Simulation summary

| Crystal | Case | Method | Remark | Result |
|---|---|---|---|---|
| reaction TaCp(CO)4* → Ta(CO)4* + (Cp)* on Al-terminated Al3Ta(110) | - | rev-vdW-DF2 | this method missed its lab check | activation barrier from the adsorbed reactant 0.75 eV; energy of the transition state relative to the gas-phase reactant -0.10 eV |
| the gas-phase dissociative electron attachment e⁻ + ScBr2(NH2) → ScBr2 + NH2⁻ | - | CCSD(T)//ωB97X-D3(BJ) | not checked against measurements | thermochemical threshold energy at 0 K 3.91 eV |
| zinc-blende BP | Ru incorporated on the B sublattice (Ru_B) | DFT-HSE06 | - | highest stable charge 1 e; lowest stable charge -1 e |
| reaction O2* → 2 O* on Ru(0001) precovered with 2.9 tmm per nm² | 1.02 nm² cell, tmm: trimethylenemethane | harmonic transition-state theory on RPBE//rev-vdW-DF2 | any barrier to entering the layer is left out; no saddle, as the path falls straight to the products | log10 of the reaction probability per collision from the gas (300 °C, if the layer doesn't block it) 0.0 |
| 180° domain wall on (010) in polar orthorhombic (Pca21) Hf₀.₅Zr₀.₅O₂ | with the tetragonal pattern kept and the polar layers shifted by half a cell, cations ordered in planes that alternate along c, at +1% biaxial strain across the polar axis | LDA on r2SCAN+rVV10 geometries | not checked against measurements | wall energy 333 mJ/m²; barrier for the whole wall to move one step (with oxygen staying in its cation tetrahedron) 97.0 mJ/m² |
| HCl adsorbed on Mo(110) already carrying 8.0 Cl adatoms per square nanometre | periodic surface cell of 1.12 square nanometres | r2SCAN+rVV10//rev-vdW-DF2 | the same calculation in rev-vdW-DF2 missed its lab check on clean surfaces; an adsorbed state may be short-lived; it binds differently on the clean surface | change in adsorption energy from the clean surface (positive if weaker) 0.22 eV |
| the aqueous cleavage of the Si-Si bond of SiH2(OH)-SiF3 (a cluster model of silicon) by F⁻ | 3 further explicit waters, etchant at 1 mol/L, associative path | r2SCAN-D4/SMD//B3LYP-D4 | this method missed its lab check; the change with temperature is unreliable | log10 of the Eyring rate per bond in s⁻¹ (80 °C, 1 mol/L of etchant) 7.7 |
| CoCp(CO)2 adsorbed on 4H-SiC(0001), with one OH on each top Si atom | non-dissociative adsorption, θ = 1.02 nm⁻² | ωB97M-V//r2SCAN+rVV10 | not checked against measurements; an idealized termination | adsorption energy (negative if bound) -0.61 eV |
| aqueous half-reaction [CuF3(H2O)]⁻ + e⁻ ⇌ [CuF3]²⁻ + H2O | - | LC-ωPBE-D3(BJ)/SMD//B3LYP-D4 with no outer waters and a literature proton hydration energy | the same calculation in ωB97M-V/SMD missed its lab check; the method's mean absolute error on like measurements is 0.44 V | standard reduction potential vs SHE -0.37 V |
| InGaZnO₄ with an amorphous structure | Ga atom (bonded to 4 O; 2.60 Å from the defect) at an O vacancy holding one H (charge +1; as H on metal; the missing O was bonded to 1 In, 1 Ga and 1 Zn; nearest metals Zn at 1.9 Å, Ga at 2.0 Å, In at 2.2 Å, Ga at 2.6 Å and Ga at 2.9 Å) | HSE06 on r2SCAN geometries | such values missed their lab check; a learned potential made the glass; the sign means little, as η is near 1 | quadrupole coupling C_Q of ⁷¹Ga -15.7 MHz |
| gas-phase reaction Ge(NEtMe)2 → Ge(NHMe)(NEtMe) + C2H4 | - | PBE0-D3(BJ) | not checked against measurements | reaction enthalpy at 298 K 81.6 kJ/mol; reaction entropy at 298 K and 1 bar 178 J/(mol K) |
| silicon dangling bond with two N neighbors and one O neighbor, near the interface between Si(001) and Si₂N₂O | 3.5 angstroms inside the Si₂N₂O (amorphous) from interface 1 | HISS | one site in one model; one charge is only metastable; the same calculation in HSE06 missed its lab check | transition level above valence band of Si (+1/0) -0.35 eV; transition level above valence band of Si (0/-1) 1.69 eV |
| gaseous Ir(NH2)⁻ | doublet, anion of: amidoiridium | ωB97X-D3(BJ) | - | Ir-N distance 1.959 Å |
| reaction W(C₆H₆)₂(g) + 2 SiH₄(g) → WSi₂(s) + 6 C₂H₂(g) + 4 H₂(g) | - | ωB97M-V with measured sublimation enthalpies and rev-vdW-DF2's formation energy of the solid | this method missed its lab check | reaction enthalpy at 298 K 8.89 eV |
| Si(111), with one H on each top Si atom | reaction Si-H* + GaMe3 → Si-GaMe2* + CH4 (ligand exchange on a hydrogen-ended surface), 1.15 nm² cell | HSE06-D3(BJ)//r2SCAN+rVV10 with a CCSD(T) cluster correction | not checked against measurements | activation barrier (from the adsorbed state) 1.40 eV; transition-state energy (relative to the separated reactants) 0.93 eV; reverse barrier (from the adsorbed products) 2.03 eV; overall barrier (largest rise from any state to a later one, desorption included) 1.40 eV |
| wurtzite GaN | Ru incorporated on the Ga sublattice (Ru_Ga), spin state with total moment 1 μB for defect charge 0 and 2 μB for defect charge -1, metastable form of the defect at charge -1 | HISS | a lower electronic state was found; the carrier changes its orbital on the way; such barriers missed their lab check, and real ones can be far lower | classical capture barrier from the configuration-coordinate curves (electron capture at charge 0) 0.00 eV; Marcus capture barrier (electron capture at charge 0) 0.00 eV; Marcus capture barrier (hole capture at charge -1) 2.23 eV |